First-principles data

* YSc2GaN4 (space group P4/mmm), on the lattice of YSc2InN4: MACE-MPA-0 (machine-learned potential) Hill shear modulus 93.82 GPa, isotropic Young's modulus in the Voigt–Reuss–Hill (VRH) scheme 230.4 GPa, C$_{11}$ 306.1 GPa, C$_{12}$ 32.16 GPa, C$_{13}$ 93.54 GPa, C$_{33}$ 221.3 GPa
* W$_2$Mo$_3$ (space group R$\bar{3}$m), at 5 GPa: DFT (PBEsol) relative volume change -1.748 %